Calculations on the reaction ZrCl4 → ZrCl3* + Cl* (dissociative adsorption) on bare Si(100), with buckled dimers (p(2×2)) (simulation cell of area 1.18 nm²) with r2SCAN+rVV10 (remark: the saddle covers only a later part of the step) yield a zero-point correction to the activation barrier (from the adsorbed state) of -0.01 eV and a zero-point correction to the transition-state energy (relative to the separated reactants) of 0.03 eV.
Calculations on the reaction O-H* + W(NtBu)2(NMe2)2 → O-W(NtBu)2(NMe2)* + HNMe2 (first ligand exchange) on hydroxylated (101) surface of α-cristobalite SiO2, 4.9 OH nm⁻², all single silanols (surface supercell of 1.63 nm²) with r2SCAN+rVV10 yield a zero-point correction to the activation barrier (from the adsorbed state) of -0.07 eV, a zero-point correction to the transition-state energy (relative to the separated reactants) of -0.06 eV, a zero-point correction to the adsorption energy before reaction of 0.01 eV and a zero-point correction to the reaction energy (from the separated reactants to the separated products) of 0.00 eV.
With r2SCAN+rVV10, we obtain for the reaction SiHCl3(g) → SiHCl2* + Cl* (dissociative adsorption) at two bonded surface atoms (bare Ge and bare Ge) on H-terminated Si(110) except at the reaction site (surface supercell of 1.25 nm²) a zero-point correction to the activation barrier (from the adsorbed state) of -0.01 eV, a zero-point correction to the transition-state energy (relative to the separated reactants) of 0.00 eV, a zero-point correction to the adsorption energy before reaction of 0.01 eV and a zero-point correction to the reaction energy (from the separated reactants to the product) of 0.03 eV.